Simulation summary

Ru2Si/Si(110), with Ge segregated at the interface was studied in r²SCAN with HSE06 band edges (remark: this method failed its lab check), where its electron barrier equals 0.65 eV and its hole barrier equals 0.47 eV. TiIr3/GaN(10-10) was studied in r²SCAN, where its interface energy equals 2.11 J/m². CdI2-type PdTe2(0001) deposited on hexagonal AuSn(10-10) was studied in r²SCAN+rVV10, where its work of separation equals 0.79 J/m², its shortest distance across equals 2.80 Å and its contact potential equals 0.53 eV. Within r²SCAN, largely disordered Au3Nb in contact with a-Al2O3, interfacial oxygen 7 nm⁻² (remark: a learned potential made the glass; this method failed its lab check) is found to have an effective work function of 5.776 eV. hexagonal MoN(11-20) deposited on D019 Ti3Al(0001) was studied in r²SCAN+rVV10, where its work of separation equals 5.38 J/m², its shortest distance across equals 2.08 Å and its contact potential equals -0.28 eV. Within r²SCAN+rVV10 with HSE06 band edges, α-Co2Si(001) on trigonal Te(10-10) (remark: this method failed a lab check: a barrier's change between two metals on one substrate) is found to have an electron barrier of 0.33 eV and a hole barrier of 0.08 eV. PdSn/CdTe(001) was studied in r²SCAN with HSE06 band edges (remark: this method failed its lab check), where its electron barrier equals 0.47 eV and its hole barrier equals 0.77 eV. cubic CdSe(110) on a B3 AlSb(110) substrate was studied in r²SCAN+rVV10, where its valence offset (film less substrate) equals -1.09 eV. Within r²SCAN, LaB6 on ZnO(10-10) is found to have an interface energy of -0.72 J/m². Within r²SCAN+rVV10, cubic RuAl(110) deposited on tetragonal FeNi(100) is found to have a work of separation of 4.62 J/m², a shortest distance across of 2.38 Å and a contact potential of 0.32 eV. Within r²SCAN+rVV10, monoclinic Ta2O5(111) deposited on body-centered cubic W(100) (remark: an idealized interface; this method failed its lab check) is found to have an inverse interface capacitance with relaxed ions of 0.0 m²/F and an added equivalent oxide thickness with relaxed ions of 0.0 Å. tetragonal Bi2OS2(001) deposited on tetragonal SrTiN2(001) was studied in r²SCAN+rVV10, where its work of separation equals 0.89 J/m², its shortest distance across equals 2.98 Å and its interface dipole equals 1.84 eV.